DFT results

Pt2GeSi (space group Pmc21), +2% biaxial strain in the (001) plane, other dimensions held / LDA / density of electronic states g(E) within roughly 0.2 eV on either side of the Fermi level 0.254 states/eV per atom
HgInAl (space group #216) / SCAN / density of electronic states g(E) within roughly 0.2 eV on either side of the Fermi level 0.281 states/eV per atom / mean magnitude of the group velocity on the Fermi surface 12.18 10⁵ m/s
Ga (space group Cmce), -2.4% biaxial strain in the (001) plane / LDA / density of electronic states g(E) within roughly 0.2 eV on either side of the Fermi level 0.207 states/eV per atom
aluminum / PBEsol / density of electronic states g(E) within roughly 0.2 eV on either side of the Fermi level 0.384 states/eV per atom / mean magnitude of the group velocity on the Fermi surface 14.91 10⁵ m/s / Voigt–Reuss–Hill shear modulus 35.39 GPa / E_VRH 92.94 GPa / elastic modulus C11 122.6 GPa / elastic modulus C12 63.04 GPa; vs experimental value: shear modulus = 25 GPa (fcc, 298 K), Young's modulus = 70.3 GPa (99% purity), C11 = 106.75 GPa (single crystal, 298 K), C12 = 60.41 GPa (single crystal, 298 K)
In₄P₂NSb (space group #160), biaxially strained by +1% in the (0001) plane / r2SCAN / density of electronic states g(E) within roughly 0.2 eV on either side of the Fermi level 0.102 states/eV per atom / strain energy E_s 1.628 meV per atom / mean in-plane stress (negative in compression) 1.172 GPa
copper indium oxide (space group #156), biaxially strained by -1.5% in the (0001) plane / LDA / density of electronic states g(E) within roughly 0.2 eV on either side of the Fermi level 0.421 states/eV per atom / mean magnitude of the group velocity on the Fermi surface 1.950 10⁵ m/s / strain energy E_s 3.652 meV per atom / mean in-plane stress (negative in compression) -2.947 GPa
CuBeCl₄ (space group #115) / PBE+D3(BJ) / density of electronic states g(E) within roughly 0.2 eV on either side of the Fermi level 0.586 states/eV per atom / spin polarization P close to the Fermi level -9.69 % / largest atomic spin magnetic moment 0.221 μB
Fe₅Co₃Pt₂ (space group #123) / LDA (remark: doubtful) / density of electronic states g(E) within roughly 0.2 eV on either side of the Fermi level 0.999 states/eV per atom / spin polarization P close to the Fermi level -35.21 %
Cu4AuAgSn4 (space group Pm) / WC / density of electronic states g(E) within roughly 0.2 eV on either side of the Fermi level 0.351 states/eV per atom
cubic zirconium nitride / AM05 / density of electronic states g(E) within roughly 0.2 eV on either side of the Fermi level 0.323 states/eV per atom / mean magnitude of the group velocity on the Fermi surface 10.51 10⁵ m/s
Hf₂CN (space group #166), uniaxial [0001] strain of +0.75% / revPBE / density of electronic states g(E) within roughly 0.2 eV on either side of the Fermi level 0.224 states/eV per atom
AuAg₂In₂ (space group #41), at a pressure of 4 GPa / r2SCAN (remark: doubtful) / density of electronic states g(E) within roughly 0.2 eV on either side of the Fermi level 0.360 states/eV per atom
Li₂CuAs (space group #225), in the Li₂CuSb lattice / PBEsol / density of electronic states g(E) within roughly 0.2 eV on either side of the Fermi level 0.337 states/eV per atom / mean magnitude of the group velocity on the Fermi surface 5.321 10⁵ m/s / elastic modulus C11 9.76 GPa / elastic modulus C12 37.80 GPa / elastic modulus C44 44.08 GPa
Zr₂TaMoC₄ (space group #12), biaxially strained by +1.5% in the (100) plane / PBE / density of electronic states g(E) within roughly 0.2 eV on either side of the Fermi level 0.381 states/eV per atom / strain energy E_s 8.733 meV per atom / mean in-plane stress (negative in compression) 7.730 GPa
6R-tantalum diselenide, initial structure: R3m, variant 2 / rev-vdW-DF2 / density of electronic states g(E) within roughly 0.2 eV on either side of the Fermi level 0.596 states/eV per atom
WMoAgAl5 (space group P4/mmm), +3.6% biaxial strain in the (100) plane, other dimensions held / optB88-vdW / density of electronic states g(E) within roughly 0.2 eV on either side of the Fermi level 0.225 states/eV per atom / strain energy E_s 34.92 meV per atom / mean in-plane stress (negative in compression) 9.035 GPa